With HSEsol, we obtain for bütschliite K₂Ca(CO₃)₂ a calculated direct band gap of 6.22 eV.